Relaxed structures from a DFT study of Sn on Zn's site next to a vacancy of Zn in ZnO (P63mc)

They can include metastable forms and reference structures, such as a clean host or a free molecule. Learned potentials proposed many of the starting structures, and made any amorphous part.

A periodic cell (O150SnZn148), relaxed in r2SCAN:
299
Lattice="16.1778 0 0 -8.0889 14.0103 0 0 0 15.6339" pbc="T T T"
Zn -0.055 1.924 0.027
Zn 3.316 1.943 0.028
Zn 12.937 1.871 0
Zn -1.622 4.675 0.008
Zn 1.618 4.688 0.014
Zn 4.865 4.686 0.011
Zn 0.004 7.472 -0.001
Zn 3.233 7.474 0.005
Zn 6.463 7.454 0.011
Zn 8.064 10.167 0.028
Zn 1.62 10.271 -0.001
Zn 4.838 10.265 0.014
Zn 3.229 13.077 0.008
Zn 6.395 13.095 0.027
O -6.493 13.089 1.651
O -0.001 1.86 1.982
O 3.238 1.866 1.983
O 6.477 1.872 1.972
O 9.715 1.866 1.969
O 12.954 1.861 1.978
O -1.608 4.658 1.985
O 1.619 4.662 1.99
O 4.85 4.668 1.988
O 8.092 4.668 1.977
O 11.33 4.663 1.969
O -3.23 7.46 1.972
O 0.005 7.466 1.978
O 3.239 7.47 1.983
O 6.471 7.476 1.988
O 9.706 7.464 1.972
O -4.858 10.246 1.964
O -1.612 10.271 1.974
O 1.625 10.273 1.978
O 4.861 10.277 1.99
O 8.092 10.273 1.983
O -3.214 13.094 1.964
O 0.013 13.077 1.972
O 3.251 13.074 1.985
O 6.477 13.081 1.982
Zn 1.622 0.898 2.546
Zn -4.859 12.145 2.466
Zn 8.122 12.156 2.546
Zn 4.868 0.935 2.614
Zn 8.095 0.934 2.597
Zn 11.326 0.935 2.607
Zn 14.559 0.934 2.639
Zn 0.005 3.731 2.631
Zn 3.236 3.735 2.63
Zn 6.476 3.736 2.607
Zn 9.711 3.733 2.601
Zn 12.942 3.734 2.607
Zn -1.614 6.533 2.606
Zn 1.62 6.537 2.611
Zn 4.854 6.537 2.617
Zn 8.091 6.533 2.607
Zn 11.328 6.533 2.597
Zn -3.23 9.333 2.594
Zn 0.004 9.338 2.6
Zn 3.237 9.338 2.611
Zn 6.472 9.34 2.63
Zn 9.713 9.326 2.614
Zn -1.609 12.14 2.594
Zn 1.624 12.141 2.606
Zn 4.86 12.14 2.631
O 1.618 0.904 4.522
O -4.881 12.158 4.467
O 8.115 12.156 4.522
O 4.845 0.934 4.587
O 8.09 0.935 4.573
O 11.33 0.934 4.583
O 14.574 0.926 4.61
O 0.005 3.717 4.603
O 3.233 3.721 4.601
O 6.472 3.734 4.583
O 9.709 3.734 4.578
O 12.944 3.731 4.583
O -1.616 6.532 4.582
O 1.62 6.534 4.587
O 4.856 6.536 4.592
O 8.091 6.537 4.583
O 11.324 6.536 4.573
O -3.24 9.344 4.571
O 0.005 9.337 4.576
O 3.24 9.34 4.587
O 6.482 9.349 4.601
O 9.702 9.347 4.587
O -1.623 12.144 4.571
O 1.623 12.144 4.582
O 4.872 12.147 4.603
Zn 0.03 1.846 5.232
Zn 3.216 1.846 5.22
Zn 6.471 1.863 5.207
Zn 9.706 1.867 5.21
Zn 12.945 1.866 5.217
Zn -1.617 4.666 5.215
Zn 1.619 4.67 5.221
Zn 4.856 4.664 5.216
Zn 8.092 4.668 5.211
Zn 11.325 4.671 5.21
Zn -3.238 7.476 5.202
Zn -0.001 7.473 5.211
Zn 3.236 7.472 5.216
Zn 6.478 7.472 5.216
Zn 9.711 7.475 5.207
Zn -4.852 10.307 5.175
Zn -1.617 10.274 5.196
Zn 1.617 10.275 5.211
Zn 4.854 10.273 5.221
Zn 8.098 10.302 5.22
Zn -6.457 13.068 5.228
Zn -3.263 13.058 5.175
Zn -0.005 13.076 5.202
Zn 3.239 13.077 5.215
Zn 6.505 13.061 5.232
O 0.032 1.846 7.217
O 3.205 1.846 7.203
O 6.466 1.863 7.179
O 9.704 1.868 7.186
O 12.946 1.866 7.192
O -1.617 4.667 7.19
O 1.619 4.67 7.194
O 4.852 4.665 7.191
O 8.088 4.67 7.187
O 11.323 4.672 7.186
O -3.24 7.476 7.175
O -0.001 7.472 7.185
O 3.235 7.472 7.191
O 6.475 7.476 7.191
O 9.708 7.478 7.179
O -4.854 10.305 7.155
O -1.618 10.274 7.166
O 1.616 10.275 7.185
O 4.853 10.273 7.194
O 8.092 10.311 7.203
O -6.471 13.076 7.198
O -3.263 13.061 7.155
O -0.006 13.078 7.175
O 3.238 13.076 7.19
O 6.506 13.059 7.217
Zn 4.852 0.914 7.799
Zn 8.083 0.93 7.819
Zn 11.32 0.936 7.818
Zn 14.563 0.932 7.809
Zn 0.001 3.733 7.81
Zn 3.235 3.724 7.81
Zn 6.473 3.728 7.817
Zn 9.706 3.736 7.818
Zn 12.938 3.739 7.818
Zn -1.625 6.545 7.813
Zn 1.614 6.541 7.818
Zn 4.855 6.537 7.813
Zn 8.097 6.54 7.817
Zn 11.325 6.545 7.819
Zn -0.009 9.345 7.813
Zn 3.231 9.341 7.818
Zn 6.481 9.346 7.81
Zn -3.245 9.353 7.797
Zn 9.723 9.351 7.799
Zn -1.634 12.144 7.797
Zn 1.608 12.145 7.813
Zn 4.857 12.142 7.81
Zn 1.626 0.897 7.92
Zn -4.859 12.146 7.875
Zn 8.125 12.153 7.92
O 4.853 0.93 9.763
O 8.083 0.93 9.792
O 11.318 0.936 9.793
O 14.548 0.941 9.789
O -0.002 3.738 9.789
O 3.231 3.736 9.789
O 6.471 3.732 9.791
O 9.707 3.736 9.794
O 12.937 3.741 9.793
O -1.624 6.546 9.787
O 1.614 6.541 9.794
O 4.85 6.54 9.789
O 8.092 6.54 9.791
O 11.325 6.545 9.792
O -0.003 9.342 9.786
O 3.231 9.342 9.794
O 6.469 9.344 9.789
O 9.709 9.342 9.763
O -3.237 9.351 9.76
O -1.629 12.138 9.76
O 1.608 12.144 9.787
O 4.85 12.143 9.789
O -4.887 12.161 9.843
O 1.62 0.871 9.927
O 8.144 12.172 9.927
Zn -0.017 1.876 10.405
Zn 3.27 1.869 10.409
Zn 6.459 1.855 10.427
Zn 9.693 1.866 10.423
Zn 12.927 1.877 10.421
Zn -1.625 4.684 10.412
Zn 1.617 4.674 10.415
Zn 4.857 4.669 10.41
Zn 8.087 4.671 10.419
Zn 11.319 4.682 10.423
Zn -3.241 7.502 10.426
Zn -0.008 7.479 10.417
Zn 3.233 7.474 10.416
Zn 6.473 7.469 10.41
Zn 9.712 7.489 10.427
Zn 8.105 10.244 10.409
Zn -1.631 10.282 10.414
Zn 1.607 10.278 10.417
Zn 4.849 10.273 10.415
Zn -0.029 13.066 10.426
Zn 3.22 13.076 10.412
Zn 6.455 13.087 10.405
Zn -4.846 10.286 10.486
Zn -3.243 13.063 10.486
Zn -6.398 13.034 10.714
O -0.06 1.928 12.39
O 3.258 1.924 12.395
O 6.479 1.905 12.4
O 9.696 1.87 12.401
O 12.922 1.879 12.401
O -1.634 4.686 12.391
O 1.615 4.681 12.397
O 4.86 4.687 12.39
O 8.087 4.671 12.396
O 11.317 4.678 12.401
O 9.679 7.446 12.4
O -3.222 7.464 12.396
O 0.006 7.471 12.395
O 3.234 7.473 12.396
O 6.459 7.458 12.39
O -4.872 10.128 12.37
O 8.051 10.227 12.395
O -1.601 10.264 12.389
O 1.621 10.269 12.395
O 4.842 10.271 12.397
O 0.013 13.068 12.396
O 3.214 13.082 12.391
O 6.389 13.098 12.39
O -3.119 13.165 12.37
Zn 1.604 1.103 12.909
Zn 7.936 12.069 12.909
O -6.617 13.16 12.873
Zn 4.858 0.916 13.013
Zn 8.066 0.92 13.006
Zn 11.305 0.936 13.02
Zn 14.533 0.949 13.017
Zn 6.472 3.748 13.026
Zn 9.702 3.739 13.018
Zn -0.019 3.793 13.023
Zn 3.247 3.783 13.024
Zn 12.931 3.751 13.02
Zn 4.845 6.542 13.026
Zn 8.079 6.531 13.026
Zn -1.621 6.556 13.021
Zn 1.616 6.55 13.025
Zn 11.325 6.565 13.006
Zn -0.004 9.342 13.02
Zn 3.224 9.336 13.025
Zn 6.436 9.306 13.024
Zn 9.724 9.345 13.013
Zn -3.259 9.385 13.004
Zn -1.668 12.14 13.004
Zn 1.6 12.136 13.021
Zn 4.794 12.13 13.024
O 8.095 0.933 14.998
O 11.334 0.928 15.005
O 14.575 0.925 15.002
O 1.634 1.023 14.996
O 4.855 0.952 15.012
O 0.007 3.75 15.005
O 6.469 3.746 15.011
O 9.71 3.734 15.002
O 12.952 3.73 15.004
O 3.236 3.768 15.006
O -1.6 6.524 15.004
O 1.622 6.54 15.006
O 4.847 6.542 15.006
O 8.079 6.535 15.011
O 11.328 6.533 14.998
O -3.19 9.304 15.001
O 0.019 9.329 15.002
O 3.236 9.335 15.006
O 6.443 9.323 15.006
O 9.692 9.329 15.012
O -1.563 12.121 15.001
O 1.639 12.134 15.004
O 4.845 12.129 15.005
O 8.02 12.083 14.996
Sn -6.408 13.039 15.117
O -4.739 12.076 15.187
Zn 6.492 1.877 15.625
Zn 9.71 1.867 15.622
Zn 8.095 4.666 15.632
Zn 11.327 4.668 15.622
Zn -3.222 7.447 15.623
Zn 9.709 7.449 15.625
Zn -4.815 10.168 15.603
Zn -1.598 10.263 15.624
Zn -3.125 13.096 15.603
Zn 0.028 13.076 15.623

A periodic cell (O150SnZn148, charge +2, net moment 2 μB), relaxed in HSEsol:
299
Lattice="16.0773 0 0 -8.0386 13.9233 0 0 0 15.5023" pbc="T T T"
Zn -0.063 1.916 0.024
Zn 3.284 1.932 0.043
Zn 6.452 1.867 0.015
Zn -1.614 4.649 0.005
Zn 1.606 4.66 0.008
Zn 4.832 4.657 0.005
Zn -3.206 7.393 0.023
Zn 0.003 7.424 0.002
Zn 6.421 7.409 0.005
Zn 9.647 7.401 0.015
Zn -4.785 10.122 0.034
Zn 8.007 10.112 0.043
Zn -1.581 10.194 0.041
Zn 1.61 10.208 0.002
Zn 4.806 10.202 0.008
Zn -3.12 13.005 0.034
Zn 0.032 13.003 0.023
Zn 3.205 12.996 0.005
Zn 6.348 13.019 0.024
O -6.429 12.993 1.657
O 0.001 1.845 1.962
O 3.221 1.849 1.975
O 6.429 1.855 1.97
O 9.648 1.855 1.957
O 12.87 1.851 1.957
O -1.601 4.634 1.964
O 1.609 4.632 1.967
O 4.819 4.637 1.965
O 8.037 4.641 1.957
O 11.256 4.64 1.957
O -3.214 7.423 1.978
O -0.001 7.423 1.962
O 3.217 7.424 1.959
O 6.432 7.431 1.965
O 9.646 7.427 1.97
O -4.827 10.195 1.985
O -1.61 10.211 1.99
O 1.609 10.211 1.962
O 4.831 10.213 1.967
O 8.048 10.209 1.976
O -3.204 13.006 1.985
O 0.002 12.995 1.977
O 3.225 12.992 1.964
O 6.441 12.999 1.962
Zn 1.609 0.907 2.538
Zn -4.825 12.067 2.527
Zn 8.057 12.076 2.538
Zn 4.836 0.934 2.623
Zn 8.045 0.932 2.592
Zn 11.255 0.929 2.582
Zn 14.464 0.931 2.609
Zn 0.003 3.711 2.6
Zn 3.215 3.718 2.606
Zn 6.433 3.717 2.589
Zn 9.646 3.712 2.58
Zn 12.861 3.711 2.582
Zn -1.602 6.491 2.592
Zn 1.61 6.497 2.582
Zn 4.822 6.498 2.586
Zn 8.036 6.493 2.589
Zn 11.253 6.489 2.592
Zn -3.21 9.273 2.616
Zn 0.009 9.276 2.593
Zn 3.216 9.28 2.582
Zn 6.426 9.279 2.606
Zn 9.647 9.268 2.623
Zn -1.597 12.066 2.616
Zn 1.616 12.064 2.592
Zn 4.825 12.064 2.6
O 1.608 0.898 4.495
O 11.257 0.928 4.543
O 6.429 3.711 4.549
O 9.646 3.713 4.542
O 12.863 3.709 4.543
O 1.608 6.494 4.543
O 4.825 6.496 4.547
O 8.039 6.499 4.549
O 3.218 9.283 4.543
O -4.847 12.08 4.496
O 8.064 12.081 4.495
O 4.813 0.926 4.578
O 8.037 0.929 4.552
O 14.481 0.921 4.565
O 0.004 3.696 4.558
O 3.212 3.699 4.563
O -1.608 6.493 4.552
O 11.252 6.498 4.552
O -3.223 9.288 4.574
O 0.002 9.281 4.552
O 6.441 9.291 4.563
O 9.643 9.291 4.579
O -1.617 12.07 4.574
O 1.611 12.068 4.552
O 4.84 12.071 4.558
Zn 0.02 1.84 5.179
Zn 3.192 1.844 5.181
Zn 6.433 1.859 5.172
Zn 9.649 1.858 5.163
Zn 12.863 1.855 5.164
Zn -1.608 4.634 5.165
Zn 1.606 4.643 5.168
Zn 4.823 4.64 5.167
Zn 8.04 4.64 5.164
Zn 11.254 4.637 5.163
Zn -3.216 7.42 5.17
Zn 0.002 7.422 5.166
Zn 3.215 7.425 5.162
Zn 6.431 7.426 5.167
Zn 9.645 7.422 5.172
Zn -4.826 10.232 5.175
Zn -1.601 10.206 5.173
Zn 1.612 10.21 5.166
Zn 4.82 10.21 5.168
Zn 8.037 10.236 5.181
Zn -6.431 12.995 5.198
Zn -3.236 12.985 5.175
Zn 0.004 12.998 5.17
Zn 3.221 12.998 5.165
Zn 6.454 12.985 5.179
O 6.427 1.857 7.137
O 9.646 1.857 7.127
O 12.865 1.854 7.127
O -1.608 4.636 7.129
O 1.605 4.642 7.13
O 4.82 4.638 7.131
O 8.037 4.641 7.129
O 11.253 4.64 7.127
O -3.219 7.425 7.136
O -0.001 7.424 7.129
O 3.214 7.426 7.125
O 6.431 7.43 7.131
O 9.644 7.428 7.137
O -1.606 10.209 7.139
O 1.608 10.212 7.129
O 4.821 10.211 7.13
O -0.002 12.998 7.136
O 3.22 12.997 7.129
O 0.024 1.838 7.151
O 3.185 1.84 7.155
O -4.827 10.235 7.155
O 8.037 10.244 7.155
O -6.437 12.998 7.159
O -3.239 12.986 7.155
O 6.458 12.982 7.151
Zn 4.82 0.937 7.73
Zn 8.041 0.932 7.745
Zn 11.253 0.931 7.741
Zn 14.468 0.929 7.735
Zn 0 3.711 7.736
Zn 3.211 3.714 7.738
Zn 6.431 3.718 7.744
Zn 9.645 3.713 7.743
Zn 12.859 3.712 7.741
Zn -1.606 6.493 7.739
Zn 1.608 6.499 7.742
Zn 4.82 6.499 7.739
Zn 8.034 6.495 7.744
Zn 11.251 6.492 7.745
Zn -3.213 9.279 7.73
Zn 0.007 9.278 7.743
Zn 3.214 9.28 7.742
Zn 6.427 9.285 7.738
Zn 9.637 9.28 7.73
Zn -1.604 12.065 7.73
Zn 1.612 12.067 7.739
Zn 4.825 12.067 7.736
Zn 1.603 0.908 7.839
Zn -4.846 12.08 7.794
Zn 8.053 12.08 7.839
O 4.821 0.932 9.711
O 8.034 0.928 9.714
O 11.248 0.93 9.707
O 14.46 0.933 9.706
O -0.001 3.715 9.705
O 3.21 3.717 9.708
O 6.427 3.715 9.712
O 9.643 3.714 9.71
O 12.857 3.716 9.707
O -1.61 6.501 9.708
O 1.605 6.5 9.708
O 4.818 6.5 9.706
O 8.034 6.499 9.712
O 11.251 6.501 9.714
O -3.217 9.289 9.71
O 0 9.282 9.712
O 3.211 9.282 9.708
O 6.425 9.284 9.708
O 9.642 9.281 9.711
O -1.615 12.064 9.71
O 1.603 12.066 9.708
O 4.821 12.066 9.705
O 1.608 0.876 9.837
O -4.857 12.086 9.805
O 8.084 12.092 9.837
Zn -0.026 1.87 10.314
Zn 3.227 1.878 10.316
Zn 6.437 1.866 10.318
Zn 9.645 1.86 10.322
Zn 12.848 1.864 10.321
Zn -1.614 4.644 10.314
Zn 1.602 4.649 10.318
Zn 4.821 4.649 10.318
Zn 8.038 4.641 10.321
Zn 11.25 4.64 10.322
Zn -3.215 7.42 10.313
Zn 0 7.424 10.321
Zn 3.212 7.427 10.322
Zn 6.423 7.423 10.318
Zn 9.64 7.415 10.318
Zn -4.826 10.208 10.253
Zn -1.598 10.204 10.315
Zn 1.609 10.21 10.321
Zn 4.812 10.21 10.318
Zn 8.026 10.189 10.316
Zn -3.215 12.998 10.252
Zn 0.004 12.997 10.312
Zn 3.21 12.998 10.314
Zn 6.405 13.01 10.314
Zn -6.412 12.983 10.598
O -4.824 9.944 12.231
O -2.986 13.128 12.231
O -0.054 1.908 12.288
O 3.227 1.894 12.297
O 6.432 1.863 12.294
O 9.637 1.86 12.291
O 12.842 1.867 12.29
O 4.828 4.647 12.287
O 8.039 4.64 12.29
O 11.246 4.646 12.291
O -1.631 4.658 12.283
O 1.597 4.651 12.288
O -3.227 7.43 12.289
O -0.009 7.426 12.29
O 3.211 7.428 12.29
O 6.428 7.418 12.287
O 9.641 7.421 12.294
O -1.601 10.206 12.292
O 1.602 10.217 12.29
O 4.809 10.213 12.288
O 8.012 10.181 12.297
O -0.01 13.002 12.289
O 3.188 13.006 12.283
O 6.359 13.015 12.288
O -6.523 13.048 12.731
Zn 1.578 1.069 12.815
Zn 7.901 12.022 12.815
Zn 8.045 0.937 12.916
Zn 11.242 0.934 12.909
Zn 14.438 0.946 12.904
Zn 6.434 3.731 12.912
Zn 9.645 3.713 12.91
Zn 12.85 3.719 12.909
Zn -0.024 3.764 12.909
Zn 3.213 3.767 12.91
Zn -1.608 6.498 12.912
Zn 1.604 6.508 12.91
Zn 4.815 6.502 12.908
Zn 8.024 6.485 12.912
Zn 11.25 6.487 12.916
Zn 0.022 9.269 12.916
Zn 3.204 9.279 12.91
Zn 6.382 9.256 12.91
Zn 1.606 12.066 12.912
Zn 4.766 12.061 12.909
Zn 4.821 1.028 12.953
Zn -3.126 9.237 12.963
Zn 9.558 9.233 12.953
Zn -1.525 12.011 12.963
O 4.818 0.924 14.893
O 8.037 0.924 14.879
O 11.256 0.924 14.876
O 14.481 0.921 14.873
O 1.624 0.993 14.875
O 0.003 3.728 14.874
O 3.215 3.733 14.874
O 6.426 3.711 14.877
O 9.645 3.713 14.875
O 12.866 3.712 14.876
O -1.603 6.496 14.874
O 1.606 6.501 14.874
O 4.819 6.5 14.873
O 8.037 6.502 14.877
O 11.256 6.5 14.879
O -3.181 9.257 14.896
O 0.004 9.279 14.877
O 3.211 9.281 14.874
O 6.413 9.271 14.874
O 9.647 9.288 14.893
O -1.569 12.049 14.896
O 7.99 12.019 14.875
O 1.611 12.063 14.874
O 4.811 12.056 14.874
O -4.701 11.996 14.97
Sn -6.362 12.955 15.054
Zn 9.65 1.859 15.498
Zn 12.851 1.862 15.499
Zn 8.04 4.64 15.499
Zn 11.253 4.636 15.498
Zn 3.212 7.427 15.499

A periodic cell (O150SnZn148, charge +1, net moment 1 μB), relaxed in HSEsol:
299
Lattice="16.0773 0 0 -8.0386 13.9233 0 0 0 15.5023" pbc="T T T"
Zn -0.062 1.915 0.028
Zn 3.283 1.93 0.047
Zn 6.455 1.867 0.016
Zn -1.615 4.648 0.004
Zn 1.607 4.658 0.012
Zn 4.834 4.655 0.009
Zn 3.214 7.426 -0.001
Zn 6.423 7.408 0.003
Zn 8.016 10.105 0.021
Zn -1.59 10.189 0.012
Zn 1.611 10.206 -0.001
Zn 4.808 10.2 0.007
Zn -3.109 13.013 0.032
Zn 0.032 12.998 0.017
Zn 3.206 12.994 0.006
Zn 6.351 13.015 0.022
O -6.444 13.004 1.646
O -0.001 1.848 1.967
O 3.221 1.85 1.981
O 12.87 1.849 1.96
O 6.432 1.856 1.973
O 9.649 1.853 1.96
O -1.6 4.63 1.967
O 1.61 4.631 1.972
O 4.82 4.635 1.97
O 8.038 4.638 1.959
O 11.256 4.635 1.952
O -3.211 7.419 1.959
O 0.004 7.421 1.962
O 3.218 7.423 1.963
O 6.43 7.428 1.966
O 9.645 7.422 1.952
O -4.826 10.194 1.951
O -1.604 10.212 1.973
O 1.612 10.211 1.963
O 4.829 10.213 1.969
O 8.042 10.209 1.962
O -3.195 13.013 1.986
O 0.006 12.995 1.975
O 3.225 12.992 1.967
O 6.435 13 1.963
Zn 1.607 0.899 2.534
Zn -4.831 12.068 2.482
Zn 8.061 12.075 2.524
Zn 4.836 0.934 2.625
Zn 8.045 0.929 2.593
Zn 11.255 0.928 2.584
Zn 14.464 0.929 2.612
Zn 0.003 3.711 2.604
Zn 3.216 3.716 2.612
Zn 6.435 3.716 2.592
Zn 9.649 3.713 2.579
Zn 12.86 3.711 2.581
Zn -1.605 6.493 2.581
Zn 1.61 6.497 2.584
Zn 4.824 6.497 2.589
Zn 8.041 6.494 2.579
Zn 11.255 6.493 2.572
Zn -3.214 9.275 2.579
Zn 0.006 9.277 2.583
Zn 3.217 9.279 2.584
Zn 6.43 9.28 2.6
Zn 9.652 9.27 2.587
Zn -1.596 12.061 2.606
Zn 1.616 12.063 2.592
Zn 4.826 12.063 2.602
O 1.608 0.899 4.494
O 11.258 0.928 4.546
O 9.647 3.712 4.542
O 12.862 3.708 4.543
O -1.607 6.493 4.544
O 1.61 6.493 4.546
O 8.039 6.497 4.541
O 11.252 6.497 4.535
O -3.221 9.287 4.542
O 0.004 9.28 4.545
O 3.219 9.282 4.546
O 9.642 9.29 4.548
O -4.849 12.084 4.462
O 8.063 12.081 4.485
O 4.814 0.927 4.581
O 8.038 0.929 4.554
O 14.481 0.92 4.569
O 0.004 3.695 4.563
O 3.213 3.698 4.569
O 6.431 3.71 4.553
O 4.826 6.494 4.551
O 6.441 9.29 4.558
O -1.615 12.069 4.565
O 1.612 12.068 4.553
O 4.84 12.071 4.561
Zn -4.825 10.234 5.14
Zn 0.022 1.838 5.183
Zn 3.191 1.839 5.185
Zn 6.433 1.856 5.177
Zn 9.649 1.858 5.166
Zn 12.864 1.856 5.168
Zn -1.609 4.637 5.165
Zn 1.606 4.643 5.173
Zn 4.824 4.638 5.172
Zn 8.042 4.643 5.165
Zn 11.254 4.643 5.161
Zn -3.219 7.426 5.155
Zn -0.001 7.423 5.163
Zn 3.216 7.425 5.166
Zn 6.436 7.426 5.166
Zn 9.648 7.428 5.158
Zn -1.607 10.202 5.161
Zn 1.609 10.208 5.167
Zn 4.824 10.208 5.17
Zn 8.045 10.234 5.17
Zn -6.426 12.988 5.189
Zn -3.242 12.978 5.162
Zn 0.001 12.995 5.171
Zn 3.221 12.996 5.169
Zn 6.459 12.981 5.18
O 6.427 1.855 7.141
O 9.646 1.858 7.13
O 12.865 1.855 7.13
O -1.608 4.638 7.127
O 1.607 4.641 7.134
O 4.821 4.637 7.135
O 8.039 4.643 7.129
O 11.253 4.644 7.124
O -3.22 7.428 7.116
O -0.001 7.424 7.125
O 3.215 7.425 7.128
O 6.434 7.429 7.129
O 9.647 7.432 7.119
O -4.826 10.236 7.109
O -1.607 10.207 7.122
O 1.608 10.209 7.129
O 4.823 10.209 7.131
O 8.041 10.244 7.141
O -6.435 12.995 7.148
O -3.241 12.981 7.138
O -0.002 12.996 7.135
O 3.22 12.996 7.133
O 0.027 1.837 7.156
O 3.185 1.837 7.159
O 6.461 12.98 7.153
Zn 4.819 0.923 7.732
Zn 8.041 0.929 7.749
Zn 11.253 0.93 7.746
Zn 14.469 0.926 7.738
Zn -0.002 3.711 7.739
Zn 3.211 3.71 7.742
Zn 6.434 3.717 7.749
Zn 9.648 3.717 7.746
Zn 12.858 3.716 7.745
Zn -1.615 6.501 7.74
Zn 1.606 6.501 7.745
Zn 4.825 6.5 7.742
Zn 8.045 6.502 7.746
Zn 11.253 6.502 7.745
Zn -3.226 9.286 7.73
Zn -0.002 9.279 7.743
Zn 3.215 9.28 7.747
Zn 6.438 9.286 7.738
Zn 9.654 9.287 7.731
Zn -1.611 12.059 7.728
Zn 1.609 12.064 7.744
Zn 4.828 12.064 7.74
Zn 1.605 0.896 7.845
Zn -4.845 12.061 7.799
Zn 8.061 12.074 7.842
O 4.823 0.924 9.711
O 8.036 0.926 9.717
O 11.249 0.929 9.711
O 14.457 0.932 9.707
O -0.003 3.716 9.706
O 3.211 3.713 9.712
O 6.431 3.713 9.716
O 9.645 3.715 9.711
O 12.856 3.717 9.709
O -1.614 6.505 9.702
O 1.606 6.499 9.71
O 4.821 6.499 9.707
O 8.041 6.502 9.709
O 11.252 6.505 9.708
O -3.218 9.292 9.684
O 0 9.281 9.708
O 3.213 9.282 9.711
O 6.429 9.285 9.706
O 9.647 9.286 9.687
O -1.613 12.062 9.703
O 1.604 12.064 9.71
O 4.821 12.065 9.708
O 1.606 0.869 9.844
O -4.857 12.088 9.779
O 8.086 12.092 9.839
Zn -0.026 1.869 10.314
Zn 3.229 1.868 10.315
Zn 6.435 1.86 10.319
Zn 9.644 1.862 10.327
Zn 12.848 1.867 10.326
Zn 1.601 4.648 10.321
Zn 4.824 4.647 10.32
Zn 8.042 4.649 10.326
Zn -1.617 4.653 10.318
Zn 11.251 4.654 10.328
Zn -3.221 7.445 10.329
Zn -0.006 7.425 10.322
Zn 3.213 7.426 10.325
Zn 6.432 7.424 10.319
Zn 9.65 7.439 10.335
Zn -1.616 10.196 10.319
Zn 1.604 10.206 10.326
Zn 4.82 10.207 10.324
Zn 8.047 10.179 10.323
Zn -3.227 12.979 10.262
Zn -0.002 12.99 10.317
Zn 3.21 12.996 10.319
Zn 6.411 13.006 10.317
Zn -4.822 10.201 10.391
Zn -6.391 12.961 10.604
O -2.988 13.129 12.226
O -0.064 1.918 12.286
O 3.227 1.896 12.297
O 6.428 1.856 12.296
O 9.635 1.859 12.295
O 12.84 1.868 12.294
O 1.601 4.648 12.291
O 4.829 4.643 12.289
O 8.034 4.636 12.293
O 11.245 4.65 12.293
O -1.628 4.657 12.284
O -3.206 7.417 12.289
O 0.004 7.418 12.288
O 3.214 7.424 12.292
O 6.421 7.41 12.286
O 9.626 7.416 12.297
O -4.82 10.109 12.274
O -1.594 10.193 12.287
O 1.604 10.209 12.293
O 4.812 10.207 12.292
O 8.01 10.172 12.295
O -0.01 12.996 12.292
O 3.188 13.003 12.287
O 6.357 13.014 12.29
Zn 1.57 1.091 12.817
Zn 7.901 12.003 12.808
O -6.552 13.078 12.765
Zn 8.043 0.928 12.915
Zn 11.241 0.933 12.91
Zn 14.438 0.943 12.905
Zn 6.436 3.726 12.914
Zn 9.647 3.72 12.909
Zn 12.849 3.728 12.907
Zn -0.026 3.771 12.913
Zn 3.215 3.766 12.915
Zn -1.614 6.51 12.91
Zn 1.607 6.506 12.912
Zn 4.818 6.498 12.911
Zn 8.035 6.496 12.91
Zn 11.252 6.519 12.897
Zn -3.242 9.301 12.903
Zn 0.005 9.263 12.912
Zn 3.206 9.276 12.911
Zn 6.402 9.25 12.908
Zn 9.678 9.303 12.899
Zn -1.543 11.994 12.946
Zn 1.602 12.059 12.91
Zn 4.768 12.055 12.909
Zn 4.815 1.017 12.953
O 4.822 0.934 14.894
O 8.039 0.924 14.881
O 11.257 0.922 14.879
O 14.481 0.92 14.876
O 1.623 1.009 14.881
O 0.005 3.727 14.879
O 3.217 3.734 14.879
O 6.426 3.709 14.88
O 9.645 3.709 14.876
O 12.868 3.708 14.877
O -1.594 6.488 14.878
O 1.611 6.498 14.878
O 4.817 6.496 14.877
O 8.031 6.494 14.88
O 11.257 6.494 14.872
O -3.173 9.253 14.881
O 0.013 9.276 14.878
O 3.213 9.278 14.877
O 6.406 9.267 14.876
O 9.641 9.283 14.883
O 7.98 12.018 14.875
O -1.565 12.053 14.888
O 1.615 12.062 14.875
O 4.81 12.055 14.876
O -4.702 12.025 15.027
Sn -6.37 12.961 15.018
Zn 9.651 1.858 15.499
Zn 12.852 1.861 15.5
Zn 8.042 4.639 15.497
Zn 11.254 4.641 15.489
Zn -3.205 7.403 15.494
Zn 0.004 7.423 15.5
Zn 9.649 7.411 15.487
Zn -4.784 10.126 15.476
